DFT results

DFT-r2SCAN predicts that purple plague (AuAl2) (biaxial ε∥ = +1.2%, (001) plane) has a density of electronic states g(E) within roughly 0.2 eV on either side of the Fermi level of 0.295 states/eV per atom, an average Fermi velocity of 11.08 10⁵ m/s, a strain energy Es of 2.178 meV per atom and an average in-plane normal stress (+ tensile, − compressive) of 1.581 GPa. DFT-r2SCAN predicts that rhombohedral Zr6AlO in R-3, #148 has a resistivity ρ at 300 K of 106 μΩ-cm. DFT-HSE06 gives cubic CdO2 in Pa-3 a volume per atom of 13 Å³/atom. In the lab, unstrained GaN (wurtzite, P63mc) shows a band gap of 3.39 eV (298 K). evGW0@r²SCAN gives wurtzite GaN in P63mc (+2.4% uniaxial strain along [11-20]) (remark: doubtful: the result may have an error that comes from the set-up or the analysis) a computed minimum direct band gap of 3.231 eV. B3LYP predicts that monoclinic RbNaMgO2 in C2/c, #15 (biaxial ε∥ = +1.5%, (001) plane) has a computed minimum direct band gap of 4.404 eV, a strain energy Es of 1.943 meV per atom and an average in-plane normal stress (+ tensile, − compressive) of 1.358 GPa. PET-OMAD-S (machine-learned potential) gives BeZn4Se4Te in Cm a softest optical mode frequency at q = 0 (negative if unstable) of 48.72 cm^-1. When LiCdP (half-Heusler, F-43m) is measured, the band gap is 1.3 eV. DFT-r2SCAN gives hexagonal LiCdP in P6_3mc, #186 a computed VBM–CBM gap of 0.9 eV. DFT-HSE06 predicts that tetragonal CaAuZn2Si in I4mm, #107 (-1.2% axial strain in the [100] direction) has a density of electronic states g(E) within roughly 0.2 eV on either side of the Fermi level of 0.270 states/eV per atom, a strain energy Es of 0.900 meV per atom and a uniaxial stress σ (positive in tension) of -1.366 GPa. DFT-HSE06 gives K2GaCoO4 in Pm a formation enthalpy of -1.5 eV atom⁻¹. DFT-HSE06 predicts that Mg2C3 in C2/m (+3% biaxial strain in the (100) plane, other dimensions held) has a computed VBM–CBM gap of 2.0 eV. vdW-DF2 predicts that hexagonal ordered Ga0.5Al0.5Te in P-6m2, #187 has a volume per atom of 35 Å³/atom. DFT-PBEsol gives MgZn5O6 in P-3m1 (+1% uniaxial strain along [0001], other dimensions held) (remark: doubtful) a static k value of 24. DFT-HSE06 predicts that La4N2O3 in C2/m has a computed minimum direct band gap of 2.738 eV. DFT-r2SCAN gives tetragonal Fr2CsH3 in I4/mmm, #139 a softest optical mode frequency at q = 0 (negative if unstable) of 22.15 cm^-1, a direction-averaged optical dielectric constant of 3.072, a zero-frequency electronic refractive index (directional average) of 1.753 and a ne − no of -0.002. Measurements on BeO (P63mc) find a band gap of 10.6 eV. evGW0@PBEsol gives hexagonal beryllium oxide (BeO) in P6_3/m, #176 a computed minimum direct band gap of 9.308 eV. DFT-PBEsol gives monoclinic ordered Sc0.25Ga0.25Al0.5N in P2/m, #10 a volume per atom of 9 Å³/atom.